DFT results

Formula, Space group, Functional, CIE L*, a*, b*, C* value in CIELAB color space
monoclinic Ni2 Rh2 W1, C2/m, r²SCAN, 83, 1, -1, 2
hexagonal Ir3 La1 Pd2, P6/mmm, r²SCAN, 85, -2, 5, 6
orthorhombic Ca1 Zn2, Imma, r²SCAN, 86, 0.00, 3, 3
CaSi3, I4/mmm, r²SCAN, 81, 3, 4, 5
hexagonal Ge1 Rh1 Ti1, P-62m, r²SCAN, 77, 1, -4, 4
body-centered cubic magnesium, -, r²SCAN, 97, 0.00, 0.00, 0.00
tetragonal Ba1 Ca2 Ga2, I4/mmm, r²SCAN, 77, 2, 4, 5
tetragonal As4 Cu8 Sr1, I4/m, r²SCAN, 73, -3, 0.00, 3
tetragonal Pd4 Te1, P-421c, r²SCAN, 76, -1, 4, 4
tetragonal Ca1 Pt2 Si1 Sn1, P4/nmm, r²SCAN, 82, -1, 9, 9
La2MgIr3Si4, P-4m2, r²SCAN, 74, 1, 9, 9
double perovskite Ba2MnReO6, -, r2SCAN+U, 45, 1, -8, 8
orthorhombic Cu1 Mg1 Pt2, Cmmm, r²SCAN, 80, 1, 0.00, 1
hexagonal Ba1 Ni3 Si2, P63/mmc, r²SCAN, 74, 2, 10, 10
trigonal ordered Zr0.5Ti0.5Sb0.5As0.5, P-3m1, r²SCAN, 75, 2, 0.00, 2
tetragonal Ba1 Bi2 Ga1, P4/mmm, r2SCAN+rVV10, 87, 0.00, 2, 2
Mg6Ga5Ge, Cmmm, r²SCAN, 87, 4, 0.00, 4
orthorhombic Ni1 Sb1 Sn1, Pmn21, r²SCAN, 83, 1, -1, 2
Hf2CuSi4, Cmcm, r²SCAN, 78, 0.00, 1, 1
orthorhombic Au2 In2 Sr1, Pnma, r²SCAN, 84, 0.00, 14, 14
K6Au2HgO, C2/m, r²SCAN, 52, 4, -8, 9
monoclinic La1 Pd2 Zn2, C2/m, r²SCAN, 78, 8, 6, 10
orthorhombic Ga3 Sn3 Y2, Pmmm, r²SCAN, 88, 0.00, 1, 1
tetragonal Co2 Hf1 Pd1, P4/mmm, r²SCAN, 81, -3, 0.00, 3
MnP-type palladium monogermanide, -, r²SCAN, 79, -2, 1, 2
cubic Ga1 Mg1 Pt1 Zr1, F-43m, r²SCAN, 72, 3, 2, 4
tetragonal Ge1 Pt5 Sc1, P4/mmm, r²SCAN, 83, 0.00, -3, 3
orthorhombic Al2 Cu9 Zr3, Immm, r²SCAN, 79, 2, 5, 6
HfGa, I41/amd, r²SCAN, 72, 6, 2, 6
Au4InAl, C2/m, r²SCAN, 85, 3, 4, 5
SrNi4B4, P42/n, r²SCAN, 76, 1, 4, 4
HfNbMoAl, F-43m, r²SCAN, 75, 6, -6, 8